LaNbVO₆ (space group #5) / r2SCAN+U / m_e* at 16° from [101] 12 mₑ / electron effective mass m_e* along the b direction 17 mₑ / m_e* at 15° from [101̄] 32 mₑ
HgBeS2 (space group Pna21) / DFT-r2SCAN / effective electron mass in the c direction 0.23 mₑ / electron effective mass m_e* along the b direction 0.24 mₑ / a-axis electron effective mass 0.36 mₑ
Rb₂LiCrCl₆ (space group #164) / r2SCAN+U+rVV10 / m_e* in the ab plane 2.8 mₑ
Na₂HfS₃ (space group #12) / DFT-r2SCAN / m_e* at 9° from [101] 0.57 mₑ / electron effective mass m_e* along the b direction 0.71 mₑ / m_e* at 6° from [101̄] 1.4 mₑ